| Crystal | Case | Method | Remark | Entropy change from crystal to vapour at 298 K and a pressure of 1 bar [J/(mol K)] |
|---|---|---|---|---|
| the sublimation Zn4(OCH2tBu)4(Et)4(s) → Zn4(OCH2tBu)4(Et)4(g) | molecular crystal, space group P42/n, 2 formula units per primitive cell | rev-vdW-DF2 | this method missed its lab check on differences between like compounds; probably too high, as the crystal has no thermal expansion or disorder; a very soft mode may overstate the entropy and pressure | 265 |
| solid Ni(C7H14NS2)2 (C7H14NS2 has SMILES CCCN(CCC)C(=S)[S-]) | molecular crystal, space group P-1, 2 formula units per primitive cell, an ordered model of a disordered crystal | rev-vdW-DF2 | this method missed its lab check on differences between like compounds; probably too high, as the crystal has no thermal expansion or disorder; a very soft mode may overstate the entropy and pressure | 292 |
| WOCl4 sublimation as W2Cl8O2 vapor (2 formula units per gas molecule) | chain structure, space group I4, 1 formula unit per primitive cell | rev-vdW-DF2 | this method missed its lab check on differences between like compounds; probably too high, as the crystal has no thermal expansion or disorder | 286 |
| Co(C5H5)2 in solid form | molecular crystal, space group P21/c, 2 formula units per primitive cell, hypothetical packing copied from the Fe analogue | rev-vdW-DF2 | this method missed its lab check on differences between like compounds; probably too high, as the crystal has no thermal expansion or disorder; the crystal's vibrations may need more k-points | 182 |
| sublimation Al2(NEt2)2(tBu)2Cl2(s) → Al2(NEt2)2(tBu)2Cl2(g) | molecular crystal, space group P-1, 1 formula unit per primitive cell, hypothetical packing copied from the Ga analogue | rev-vdW-DF2 | this method missed its lab check on differences between like compounds; probably too high, as the crystal has no thermal expansion or disorder | 235 |
| crystalline In(acac)3 | molecular crystal, space group P21/c, 4 formula units per primitive cell, hypothetical packing copied from the Cr analogue | rev-vdW-DF2 | this method missed its lab check on differences between like compounds; probably too high, as the crystal has no thermal expansion or disorder; a very soft mode may overstate the entropy and pressure | 303 |
| solid Co(C6H12N3S2)3 (C6H12N3S2 has SMILES CN(C)C(=S)N=C([S-])N(C)C) | molecular crystal, space group Pca21, 4 formula units per primitive cell | rev-vdW-DF2 | this method missed its lab check on differences between like compounds; probably too high, as the crystal has no thermal expansion or disorder; a very soft mode may overstate the entropy and pressure | 317 |
| solid Al(hfac)3 | molecular crystal, space group P21/c, 4 formula units per primitive cell, hypothetical packing copied from the Cr analogue | rev-vdW-DF2 | this method missed its lab check on differences between like compounds; probably too high, as the crystal has no thermal expansion or disorder; a very soft mode may overstate the entropy and pressure | 333 |